Computed values

Formula & Symmetry & Functional & Sc-3d N(EF) per eV per Sc atom & Rh-4d N(EF) per eV per Rh atom & Si-3p N(EF) per eV per Si atom \\
\hline
Rh4 Sc5 Si6 & #71 & r2SCAN & 0.63 & 0.39 & 0.24 \\